Simulation summary

Within r2SCAN+rVV10, Ba2ZnSb2 in Cmc21 is found to have a mean Ba Bader volume of 30.6 Å³, a mean Zn Bader volume of 20.5 Å³ and a mean Sb Bader volume of 49.1 Å³.
CeMgI6 in P-31m was studied in r2SCAN+rVV10, where its mean Ce Bader volume equals 20.2 Å³, its mean Mg Bader volume equals 6.5 Å³ and its mean I Bader volume equals 50.0 Å³.
Within DFT-r2SCAN, Fe14GaGe in Cmmm is found to have a mean Fe Bader volume of 11.7 Å³, a mean Ga Bader volume of 12.8 Å³ and a mean Ge Bader volume of 14.7 Å³.
Rb2CePd3S6 in Fmmm was studied in r2SCAN+rVV10, where its mean Rb Bader volume equals 27.2 Å³, its mean Ce Bader volume equals 18.1 Å³, its mean Pd Bader volume equals 19.7 Å³ and its mean S Bader volume equals 27.4 Å³.
Within DFT-r2SCAN, Sc2CuZn16 in R3m is found to have a mean Sc Bader volume of 12.8 Å³, a mean Cu Bader volume of 14.7 Å³ and a mean Zn Bader volume of 15.0 Å³.
Within r2SCAN+rVV10, Ba2Ag4GeBi3 in P-4m2 is found to have a mean Ba Bader volume of 28.4 Å³, a mean Ag Bader volume of 23.4 Å³, a mean Ge Bader volume of 25.7 Å³ and a mean Bi Bader volume of 32.4 Å³.
LaAuAsF in P4/nmm was studied in DFT-r2SCAN, where its mean La Bader volume equals 19.9 Å³, its mean Au Bader volume equals 20.3 Å³, its mean As Bader volume equals 23.0 Å³ and its mean F Bader volume equals 12.8 Å³.
Within r2SCAN+U, CuMnRuO6 in C2/c is found to have a mean Cu Bader volume of 9.2 Å³, a mean Mn Bader volume of 6.5 Å³, a mean Ru Bader volume of 9.3 Å³ and a mean O Bader volume of 11.1 Å³.
Within DFT-r2SCAN, Ce3NdPm2N6 in C2/m is found to have a mean Ce Bader volume of 17.7 Å³, a mean Nd Bader volume of 17.9 Å³, a mean Pm Bader volume of 17.4 Å³ and a mean N Bader volume of 15.3 Å³.
Within DFT-r2SCAN, SrPdPtGe2 in I-4m2 is found to have a mean Sr Bader volume of 18.1 Å³, a mean Pd Bader volume of 20.2 Å³, a mean Pt Bader volume of 23.8 Å³ and a mean Ge Bader volume of 18.9 Å³.
Ni2Zn11 in I-43m was studied in DFT-r2SCAN, where its mean Ni Bader volume equals 12.8 Å³ and its mean Zn Bader volume equals 13.2 Å³.
Within DFT-r2SCAN, LaAgZnGa2 in I-4m2 is found to have a mean La Bader volume of 23.1 Å³, a mean Ag Bader volume of 21.6 Å³, a mean Zn Bader volume of 17.4 Å³ and a mean Ga Bader volume of 19.7 Å³.
CrAsO4 (chromic arsenate) in I41md was studied in r2SCAN+U, where its mean Cr Bader volume equals 7.5 Å³, its mean As Bader volume equals 6.2 Å³ and its mean O Bader volume equals 11.0 Å³.
MnFe3Ga2 in C2/c was studied in DFT-r2SCAN, where its mean Mn Bader volume equals 11.8 Å³, its mean Fe Bader volume equals 12.2 Å³ and its mean Ga Bader volume equals 13.5 Å³.
Hf6CuZn5 in Immm was studied in DFT-r2SCAN, where its mean Hf Bader volume equals 16.4 Å³, its mean Cu Bader volume equals 17.9 Å³ and its mean Zn Bader volume equals 18.7 Å³.
Th7Pb in Fm-3m was studied in DFT-r2SCAN, where its mean Th Bader volume equals 30.9 Å³ and its mean Pb Bader volume equals 33.6 Å³.
Within DFT-r2SCAN, Mo3Al2GeSi3 in C2 is found to have a mean Mo Bader volume of 17.4 Å³, a mean Al Bader volume of 6.4 Å³, a mean Ge Bader volume of 14.5 Å³ and a mean Si Bader volume of 16.0 Å³.
Fe2WAl in P4/mmm was studied in DFT-r2SCAN, where its mean Fe Bader volume equals 14.3 Å³, its mean W Bader volume equals 15.6 Å³ and its mean Al Bader volume equals 7.8 Å³.
SrAgZnF6 in C2/c was studied in DFT-r2SCAN, where its mean Ag Bader volume equals 15.6 Å³, its mean Sr Bader volume equals 17.9 Å³, its mean Zn Bader volume equals 8.6 Å³ and its mean F Bader volume equals 15.9 Å³.
Within DFT-r2SCAN, Sr2La3PaN6 in C2/m is found to have a mean Sr Bader volume of 17.6 Å³, a mean La Bader volume of 20.4 Å³, a mean Pa Bader volume of 17.4 Å³ and a mean N Bader volume of 17.2 Å³.
Within r2SCAN+U, Sr2Fe(CO3)F5 in P21/c is found to have a mean Sr Bader volume of 16.7 Å³, a mean Fe Bader volume of 7.2 Å³, a mean C Bader volume of 3.2 Å³, a mean O Bader volume of 15.2 Å³ and a mean F Bader volume of 14.3 Å³.
Within DFT-r2SCAN, MgAg2Ga2 in C2/m is found to have a mean Mg Bader volume of 6.2 Å³, a mean Ag Bader volume of 20.5 Å³ and a mean Ga Bader volume of 20.3 Å³.
Within DFT-r2SCAN, Au8In3Sn in Cm is found to have a mean Au Bader volume of 22.5 Å³, a mean In Bader volume of 19.6 Å³ and a mean Sn Bader volume of 20.5 Å³.
Within r2SCAN+rVV10, wurtzite HgS in P63mc is found to have a mean Hg Bader volume of 25.2 Å³ and a mean S Bader volume of 26.1 Å³.
Sr2TiO3F2 in P4/nmm was studied in DFT-r2SCAN, where its mean Sr Bader volume equals 16.4 Å³, its mean Ti Bader volume equals 7.4 Å³, its mean O Bader volume equals 14.5 Å³ and its mean F Bader volume equals 14.1 Å³.
Within DFT-r2SCAN, Zr2AlN MAX phase is found to have a mean Zr Bader volume of 14.7 Å³, a mean Al Bader volume of 24.0 Å³ and a mean N Bader volume of 12.3 Å³.
BaAu4In2Al in R-3m was studied in DFT-r2SCAN, where its mean Ba Bader volume equals 28.2 Å³, its mean Au Bader volume equals 26.7 Å³, its mean In Bader volume equals 21.1 Å³ and its mean Al Bader volume equals 7.6 Å³.
Ag7CoF12 in P-1 was studied in r2SCAN+U, where its mean Ag Bader volume equals 17.3 Å³, its mean Co Bader volume equals 7.3 Å³ and its mean F Bader volume equals 12.5 Å³.
ErFe4Al8 in I4/mmm was studied in DFT-r2SCAN, where its mean Er Bader volume equals 15.4 Å³, its mean Fe Bader volume equals 20.4 Å³ and its mean Al Bader volume equals 11.4 Å³.
SrGaNbO5 in C2/c was studied in DFT-r2SCAN, where its mean Sr Bader volume equals 17.0 Å³, its mean Ga Bader volume equals 8.9 Å³, its mean Nb Bader volume equals 8.8 Å³ and its mean O Bader volume equals 14.9 Å³.
Sr2FeNbO6 (strontium iron niobate) in P21/c was studied in r2SCAN+U, where its mean Sr Bader volume equals 15.8 Å³, its mean Fe Bader volume equals 7.4 Å³, its mean Nb Bader volume equals 8.7 Å³ and its mean O Bader volume equals 12.9 Å³.
Within DFT-r2SCAN, Y3Ir2Ga9 in Immm is found to have a mean Y Bader volume of 15.4 Å³, a mean Ir Bader volume of 22.5 Å³ and a mean Ga Bader volume of 17.3 Å³.